DFT results

monoclinic Na2Bi2MnTe5 (sodium bismuth manganese telluride) (P2/m, No. 10) was studied in DFT (r2SCAN), where its largest atomic moment equals 4.18 μB, its magnetisation equals 0.00 T and its lead of parallel spins over the best other order equals -174 meV per magnetic atom.
Within r²SCAN+U+rVV10, NaAg2MnCl6 (C2/m) (remark: the magnetic order is undecided) is found to have a largest atomic moment of 4.43 μB, a magnetisation of 0.20 T, a size of the spin polarisation at Fermi level of 100 % and a lead of parallel spins over the best other order of 0.0 meV per magnetic atom.
monoclinic Li3Ni4NbO8 (lithium nickel niobium oxide) (C2/m, No. 12) was studied in r²SCAN+U, where its largest atomic moment equals 1.67 μB, its magnetisation equals 0.31 T and its lead of parallel spins over the best other order equals -50 meV per magnetic atom.
Within DFT (r2SCAN), AgCu2NiS4 (I-42m) (remark: the magnetic order is undecided) is found to have a largest atomic moment of 0.74 μB, a magnetisation of 0.00 T, a size of the spin polarisation at Fermi level of 0.0 % and a lead of parallel spins over the best other order of -3 meV per magnetic atom.
Within r²SCAN+U, tetragonal Ca4MnO5 (calcium manganese oxide) (I4/m, No. 87) is found to have a largest atomic moment of 4.33 μB, a magnetisation of 0.00 T and a lead of parallel spins over the best other order of -10 meV per magnetic atom.
Within r²SCAN+rVV10, cubic Cs2TcI6 (cesium technetium iodide) (Fm-3m, No. 225) is found to have a largest atomic moment of 2.37 μB, a magnetisation of 0.00 T and a lead of parallel spins over the best other order of -12 meV per magnetic atom.
Within DFT (r2SCAN), cubic Ag2Pt2O7 (silver platinum oxide) (Fd-3m, No. 227) is found to have a largest atomic moment of 0.14 μB, a magnetisation of 0.09 T, a size of the spin polarisation at Fermi level of 68 % and a lead of parallel spins over the best other order of 20 meV per magnetic atom.
Within r²SCAN+rVV10, Na3VCl6 (P63/mcm) (remark: the magnetic order is undecided) is found to have a largest atomic moment of 1.74 μB, a magnetisation of 0.00 T and a lead of parallel spins over the best other order of 0.0 meV per magnetic atom.